Calculated properties

* cubic Laves phase YPt2(110)/cubic Cu3NbS4(110) interface: r2SCAN+rVV10 shortest distance across 2.35 Å
* hexagonal Ru2B3(10-12)/tetragonal BaWO4(101) interface: r2SCAN+rVV10 shortest distance across 1.50 Å, interface dipole 2.42 eV
* cubic C(110)/orthorhombic Sc2S3(001) interface: r2SCAN+rVV10 shortest distance across 1.96 Å
* cubic V3Sn(100)/rhombohedral Ga2O3(10-11) interface: r2SCAN+rVV10 shortest distance across 1.98 Å, interface dipole -1.06 eV
* bcc K(110)/cubic GaP(110) interface: r2SCAN+rVV10 shortest distance across 3.12 Å, interface dipole -2.64 eV
* tetragonal Zr3Ge(100)/orthorhombic FeP2(101) interface: r2SCAN+rVV10 shortest distance across 2.47 Å, interface dipole -1.25 eV
* cubic HfRu(111)/cubic HfB12(111) interface: r2SCAN+rVV10 shortest distance across 2.06 Å
* P4/mmm TiAl(110) on Fm-3m AgBr(100): r2SCAN+rVV10 shortest distance across 2.46 Å, interface dipole 0.06 eV
* monoclinic Pd5B2(100)/tetragonal CuAlSe2(103) interface: r2SCAN+rVV10 shortest distance across 2.45 Å, interface dipole -1.32 eV
* fcc Rh(100)/scheelite-type CaZnF4(001) interface: r2SCAN+rVV10 shortest distance across 2.18 Å, interface dipole 0.15 eV
* rutile RuO2(100)/cubic AlSb(110) interface: r2SCAN+rVV10 shortest distance across 1.75 Å, interface dipole 1.31 eV
* cubic V3Sn(110)/tetragonal InGaP2(100) [zincblende (110)] interface: r2SCAN+rVV10 shortest distance across 2.26 Å, interface dipole -0.85 eV
* Immm Nb3B4(001) on Fm-3m Li2O(111): r2SCAN+rVV10 shortest distance across 2.36 Å, interface dipole 3.33 eV
* hexagonal Tb(0001)/cubic AlSb(110) interface: r2SCAN+rVV10 shortest distance across 2.95 Å, interface dipole -0.87 eV
* hcp Lu(10-10)/orthorhombic Sn2S3(001) interface: r2SCAN+rVV10 shortest distance across 2.53 Å, interface dipole -0.83 eV
* hexagonal PtSb(10-10)/h-YInO3(11-20) interface: r2SCAN+rVV10 shortest distance across 2.04 Å, interface dipole 0.86 eV
* tetragonal Pd4S(001)/TiSi2-type RuAl2(101) interface: r2SCAN+rVV10 shortest distance across 2.45 Å, interface dipole -0.01 eV
* P6/mmm YSi2(10-10) on Fm-3m MgO(100): r2SCAN+rVV10 shortest distance across 1.81 Å, interface dipole 1.41 eV
* hexagonal PdTe(10-10)/hexagonal BaAgP(10-10) interface: r2SCAN+rVV10 shortest distance across 2.36 Å, interface dipole 1.24 eV
* R-3m Sb(0001) on P4/nmm WO3(001): r2SCAN+rVV10 shortest distance across 2.70 Å, interface dipole -2.18 eV
* hexagonal TaSi2(10-11)/orthorhombic InPO4(011) interface: r2SCAN+rVV10 shortest distance across 1.68 Å, interface dipole -0.95 eV
* cubic LuPd(110)/trigonal SnSe2(0001) interface: r2SCAN+rVV10 shortest distance across 2.45 Å, interface dipole -1.93 eV
* trigonal Ag2F(01-11)/monoclinic Zn2V2O7(110) interface: r2SCAN+rVV10 shortest distance across 2.02 Å, interface dipole -0.79 eV
* α2-Ti3Al(0001)/hexagonal GaN(11-20) interface: r2SCAN+rVV10 shortest distance across 2.15 Å, interface dipole 0.20 eV